AlHf2N3Ti2 (space group P63/mmc, hexagonal), Zr_Hf, doped with 8.33% zirconium / r2SCAN / density of states N(E) averaged over approximately EF ± 0.4 eV: 0.267 states/eV per atom
InGa2Al3P6 (space group Cm), neutral In-on-Ga antisite (site 2 of 2), 36-atom cell, from the pure elements / PBE (remark: doubtful: it includes the strain energy of another functional's geometry) / E_form: 0.6 eV
ordered Ge0.9Si0.1 (space group Cm, monoclinic), neutral V_Ge (site 2 of 9), 30-site supercell, μ_Si at the Si-rich limit / RPBE (remark: doubtful: it includes the strain energy of another functional's geometry) / E_form: 1.1 eV
Pt2Si (space group I4/mmm), neutral Pt vacancy, 24-atom cell, Pt-rich / PBE (remark: doubtful: it includes the strain energy of another functional's geometry) / E_form: 1.5 eV
PtAs2 (space group C2/m) / PBEsol / length of lattice vector a: 10.91 Å / lattice constant b: 3.613 Å / lattice constant c: 5.702 Å / D_calc: 10.52 g/cm3 / average nearest-neighbor distance: 2.526 Å / β angle of the conventional unit cell: 104.3 deg; vs experimental value: PtAs2 (pyrite, Pa-3): density 10.778 g/cm³ (298 K, X-ray diffraction)
ordered Si0.5Ge0.5O2 (space group P21, monoclinic), (100) slab, 13.0-Å-thick slab / HSE06@PBE / E_vac − E_VBM: 8.2 eV
CdSe, (10-10) film, about 15 Å thick, with S for the outermost Se / PBE0@PBE / theoretical band gap: 2.6 eV
carbon (space group Fd-3m, cubic), (110) slab, H-capped slab of thickness 3.8 Å / PBEsol / E_vac − E_CBM: 1.1 eV
Mg2N6Si3Zn (space group Cm, monoclinic) / PBE+D3(BJ) / D_calc: 3.664 g/cm3 / average nearest-neighbor distance: 1.779 Å / length of lattice vector a: 5.297 Å / lattice constant b: 9.172 Å / lattice constant c: 5.555 Å / β angle of the conventional unit cell: 108.6 deg
WMoSi4 (space group P21/m), Bi substituting for Si (next to 3 Mo, 5 Si and 2 W), 6.25% Bi / PBEsol / density of states N(E) averaged over approximately EF ± 0.4 eV: 0.179 states/eV per atom
ordered Ge0.4Si0.6 (space group R-3m, rhombohedral), neutral F_i, supercell size: 30 atoms / GFN1-xTB (tight binding) (remark: doubtful) / theoretical gap between the highest occupied and lowest unoccupied levels: 0.000 eV
hafnium carbide (space group P63mc, hexagonal), (11-20) slab, 9.4-Å-thick slab / r2SCAN (remark: doubtful: it includes the strain energy of another functional's geometry) / surface energy σ: 2.1 J m-2; vs experimental value: HfC (phase not stated): mean surface energy 1.825 J/m² (1773 K, multiphase equilibrium)
PtSSe3Sn (space group P3m1, trigonal), N_S, 1 in every 4 substituted / PBE+D3(BJ) / density of states N(E) averaged over approximately EF ± 0.4 eV: 0.183 states/eV per atom
NbS8Sn3 (space group P-3m1, trigonal), 2D sheet, 1-layer / PBE+D3(BJ) / ΔEf: -0.5 eV atom⁻¹
ordered MoSSe0.5Te0.5 (space group P3m1, trigonal), P_Se, 1 in every 4 substituted / PBE+D3(BJ) / energy of substitution: 1.0 eV
FeB-type titanium monosilicide, (010) slab, 5.5-Å-thick slab / PBE / WF: 4.1 eV